DFT results

rubidium manganese oxide RbMn<sub>4</sub>O<sub>8</sub> (space group P2/m) by r2SCAN meta-GGA → modulus of rigidity (G) 59 GPa, modulus of elasticity in tension 156 GPa
PtCr2Se6 (space group P-31m) by r2SCAN+rVV10 → isolated-layer ionization energy IE (work function if metallic) 5.94 eV, vacuum level offset ΔE<sub>vac</sub> between the two sides of an isolated layer 0.00 eV, calculated band gap shift of the free-standing single layer relative to the bulk 0.00 eV, areal magnetization of an isolated monolayer 15.8 μB per nm², E<sub>exfol</sub> 24.8 meV/Å²
cesium magnesium hafnium oxide Cs<sub>2</sub>MgHfO<sub>4</sub> (space group I-4), (100) surface plane by r2SCAN meta-GGA → ionization potential 3.80 eV
GaAl4As5 (space group Cmc21), temperature: 300 by r2SCAN meta-GGA → r2SCAN Boltzmann-transport lattice thermal conductivity κ<sub>l</sub> along the best-conducting direction at 300 K 41.81 W/m-K, isotopically pure average lattice thermal conductivity at 300 K (r2SCAN, BTE) 37.96 W/m-K, r2SCAN BTE 4ph share of heat-carrying phonon scattering at T = 300 K 10.5 %, Λ at κ<sub>cum</sub>/κ<sub>L</sub> = 0.5 (r2SCAN phonon BTE, 300 K) 365.6 nm, aa component of the lattice thermal conductivity tensor at 300 K (BTE with r2SCAN force constants) 31.72 W/m-K, κ<sub>lat</sub>,b (300 K, BTE, r2SCAN) 39.36 W/m-K